Computed values

## GaIrTcTa (space group P42/mmc), keeping the TaTcIrAl lattice
HSE06 results
density of electronic states g(E) within roughly 0.2 eV on either side of the Fermi level: 0.065 states/eV per atom

## Y2Co2CIn2 (space group C2/m), under 10 GPa pressure
PBEsol results
density of electronic states g(E) within roughly 0.2 eV on either side of the Fermi level: 0.665 states/eV per atom

## TiMnCo4 (space group F-43m)
LDA results
density of electronic states g(E) within roughly 0.2 eV on either side of the Fermi level: 1.237 states/eV per atom
spin polarization near the Fermi level: -44.43 %
highest spin moment of any atom: 3.207 Bohr magnetons

## Cu2AgAsSe4 (space group I-42m), keeping the AgCu2SbSe4 lattice
SG4 results
density of electronic states g(E) within roughly 0.2 eV on either side of the Fermi level: 0.260 states/eV per atom

## Pb2CaNAs (space group P4/mmm)
PBEsol results
density of electronic states g(E) within roughly 0.2 eV on either side of the Fermi level: 0.377 states/eV per atom

## ordered Ta0.5Nb0.5Te2 (space group R3m)
HSE06+D3(BJ) results
density of electronic states g(E) within roughly 0.2 eV on either side of the Fermi level: 0.492 states/eV per atom

## CuAgNiCo (space group Pmm2), [001] axis strained uniaxially by -1%
PBEsol results
density of electronic states g(E) within roughly 0.2 eV on either side of the Fermi level: 1.143 states/eV per atom
average electron speed at the Fermi level: 2.414 10⁵ m/s
spin polarization near the Fermi level: -65.01 %
highest spin moment of any atom: 1.667 Bohr magnetons
magnetocrystalline anisotropy K per atom (K > 0 for an easy axis): 0.067 meV atom⁻¹
K_MCA (> 0 for an easy axis): 0.882 MJ/m³

## Zn5NiTi2 (space group I4/mmm), (110) in-plane biaxial strain of -1%
PBEsol results
density of electronic states g(E) within roughly 0.2 eV on either side of the Fermi level: 0.676 states/eV per atom
energy difference ΔE with respect to the unstrained lattice: 0.950 meV atom⁻¹
average in-plane normal stress (+ tensile, − compressive): -1.184 GPa

## CoCeGeH (space group P4/nmm), (110) in-plane biaxial strain of -1.6%
r2SCAN-L results
remark: doubtful: the average over energy may be far from the value at the Fermi level itself, and can even change the other way
density of electronic states g(E) within roughly 0.2 eV on either side of the Fermi level: 1.085 states/eV per atom

## Au6InGe (space group I4/mmm)
r²SCAN results
density of electronic states g(E) within roughly 0.2 eV on either side of the Fermi level: 0.299 states/eV per atom

## Ni3IrTi4 (space group R-3m), (0001) in-plane biaxial strain of -0.8%
r²SCAN results
density of electronic states g(E) within roughly 0.2 eV on either side of the Fermi level: 1.132 states/eV per atom
energy difference ΔE with respect to the unstrained lattice: 1.299 meV atom⁻¹
average in-plane normal stress (+ tensile, − compressive): -1.939 GPa

## RuIr3 (space group Pm-3m), on the lattice of FeIr3
r²SCAN results
density of electronic states g(E) within roughly 0.2 eV on either side of the Fermi level: 0.895 states/eV per atom
Hill-averaged shear modulus GH: 258.2 GPa
modulus of elasticity (Hill average): 636.7 GPa
elastic tensor component C11: 668.3 GPa
elastic tensor component C12: 261.4 GPa
elastic tensor component C44: 302.9 GPa

## InScLu2N (space group P4/mmm)
r²SCAN results
density of electronic states g(E) within roughly 0.2 eV on either side of the Fermi level: 0.423 states/eV per atom
Hill-averaged shear modulus GH: 81.16 GPa
modulus of elasticity (Hill average): 193.6 GPa
elastic tensor component C11: 219.8 GPa
elastic tensor component C12: 43.42 GPa
elastic tensor component C13: 53.70 GPa

## Nb3TaAsP3 (space group Cm), (001) in-plane biaxial strain of -3%
r²SCAN results
density of electronic states g(E) within roughly 0.2 eV on either side of the Fermi level: 0.122 states/eV per atom
energy difference ΔE with respect to the unstrained lattice: 31.08 meV atom⁻¹
average in-plane normal stress (+ tensile, − compressive): -10.40 GPa

## Zn3PdBa (space group Pm-3m)
rev-vdW-DF2 results
density of electronic states g(E) within roughly 0.2 eV on either side of the Fermi level: 0.582 states/eV per atom

## Sn4Cd2La3 (space group C2/m)
PBEsol results
density of electronic states g(E) within roughly 0.2 eV on either side of the Fermi level: 0.483 states/eV per atom
Hill-averaged shear modulus GH: 26.93 GPa
modulus of elasticity (Hill average): 69.70 GPa
polycrystalline Poisson's ratio ν (Hill average): 0.294
speed of sound (longitudinal, polycrystalline): 3.527 km s⁻¹
transverse acoustic velocity vT in polycrystalline form: 1.904 km s⁻¹

## CuFePb (space group P4/nmm), on the lattice of CuFeSb
r²SCAN results
density of electronic states g(E) within roughly 0.2 eV on either side of the Fermi level: 0.642 states/eV per atom
spin polarization near the Fermi level: -48.15 %
highest spin moment of any atom: 2.878 Bohr magnetons

## MnFe2Pt2Ni5 (space group P4mm)
optB88-vdW results
density of electronic states g(E) within roughly 0.2 eV on either side of the Fermi level: 1.330 states/eV per atom
spin polarization near the Fermi level: -34.09 %
highest spin moment of any atom: 3.151 Bohr magnetons

## Co5USi3 (space group P4/mmm), (001) in-plane biaxial strain of +1.5%
AM05 results
density of electronic states g(E) within roughly 0.2 eV on either side of the Fermi level: 1.641 states/eV per atom
spin polarization near the Fermi level: 28.00 %
highest spin moment of any atom: 1.303 Bohr magnetons

## Al2Ir3Mn (space group P-3m1), under 20 GPa pressure
vdW-DF-C09 results
density of electronic states g(E) within roughly 0.2 eV on either side of the Fermi level: 0.324 states/eV per atom
spin polarization near the Fermi level: 97.53 %
highest spin moment of any atom: 3.335 Bohr magnetons

## MnB (space group Cmcm), +1% biaxial strain in the (001) plane
HISS results
density of electronic states g(E) within roughly 0.2 eV on either side of the Fermi level: 0.238 states/eV per atom
spin polarization near the Fermi level: -20.05 %
highest spin moment of any atom: 2.930 Bohr magnetons

## Co2Ru2NbZr (space group Imm2)
OFR2 results
density of electronic states g(E) within roughly 0.2 eV on either side of the Fermi level: 1.179 states/eV per atom

## Ta2GaC MAX phase (space group P63/mmc), +2.25% uniaxial strain along [1-100]
LDA results
density of electronic states g(E) within roughly 0.2 eV on either side of the Fermi level: 0.407 states/eV per atom

## Ga2Fe5Si (space group I4/mmm), (001) in-plane biaxial strain of +1.5%
r²SCAN results
density of electronic states g(E) within roughly 0.2 eV on either side of the Fermi level: 0.956 states/eV per atom
spin polarization near the Fermi level: -52.64 %
highest spin moment of any atom: 2.575 Bohr magnetons